DFT results

DD-PBE0 on HSE06 geometries run on HfZrO4 (Pc), F on O's site next to Ga on Hf's site, polar orthorhombic phase, Hf and Zr in alternate (001) planes, charge -1, spin 1/2, on the O site with 2 Hf and 1 Zr at a mean 2.11 Å, about C1 symmetry (remark: this charge is never the stable one) finished: integrated spin density summed over all F sites = 0.04 electrons, integrated spin density summed over all Ga sites = 0.50 electrons, integrated spin density summed over all Hf sites = 0.03 electrons, integrated spin density summed over all O sites = 0.36 electrons, integrated spin density summed over all Zr sites = 0.07 electrons
r2SCAN on HSE06 geometries run on m-HfO₂, F–Nb complex (Fᵢ–Nb_Hf), -1 charge state, S = 1/2, symmetry close to C1 finished: integrated spin density summed over all F sites = 0.01 electrons, integrated spin density summed over all Hf sites = 0.03 electrons, integrated spin density summed over all Nb sites = 0.78 electrons, integrated spin density summed over all O sites = 0.17 electrons